DFT results

| compound | space group | method | computed band gap [eV] |
|---|---|---|---|
| cubic CoCuSi2 | Fm-3m | r2SCAN+rVV10 | 0.0 |
| tetragonal Be2PdS3 | P-4m2 | hybrid DFT (HSE06) | 1.5 |